At the r2SCAN level, Na3Sr3FeAs4 (P63mc) shows an enthalpy of formation of -0.93 eV per atom.
According to r2SCAN+rVV10, CuRhSe2 (P-3m1) has an enthalpy of formation of -0.32 eV per atom.
According to r2SCAN+D4, SO2 (Aea2) has an enthalpy of formation of -1.06 eV per atom.
According to r2SCAN, MoO4Rb2 (P-42_1c) has an enthalpy of formation of -2.21 eV per atom. As measured, MoO4Rb2 (C2/m) has a formation enthalpy of -1493.7 kJ/mol.
According to PBE, I4In2V (Pbam) has an enthalpy of formation of -0.45 eV per atom.
According to r2SCAN, Al2Ca3Ge4Ru6 (I4/mmm) has an enthalpy of formation of -0.47 eV per atom.
At the r2SCAN+rVV10 level, CsNO3Zr2 (P-1) shows an enthalpy of formation of -2.82 eV per atom.
At the r2SCAN level, GeNi3Zr2 (P6_3/mmc) shows an enthalpy of formation of -0.55 eV per atom.
At the r2SCAN level, PaAsTe (P4/nmm) shows an enthalpy of formation of -1.02 eV per atom.
According to r2SCAN+rVV10, CuFeO(AsO4) (C2/c) has an enthalpy of formation of -1.30 eV per atom.
According to r2SCAN+rVV10, ClO2U (Cmmm) has an enthalpy of formation of -3.02 eV per atom. As measured, ClO2U (phase not stated) has a formation enthalpy of -1169.4 kJ/mol (298 K).
At the r2SCAN level, BiF6KNa2 (Pmn2_1) shows an enthalpy of formation of -2.82 eV per atom.